Simulation summary

| Compound | System | Method | Remark | Change in ionisation energy from the bare film (from the bulk band edge, mean of both faces) [eV] |
|---|---|---|---|---|
| unsupported 8-cation-layer (011) slab cleaved from ferroelectric o-Hf0.5Zr0.5O2 (Pca21) | polar axis c, Hf and Zr in alternate planes, with 1 × (Cl⁻ added on the positive face and H⁺ added on the negative face) per 37 Å² cell | HSE06 on r2SCAN+rVV10 geometries | not checked against measurements; the bare film is only metastable; sensitive to the arrangement of H | 1.27 |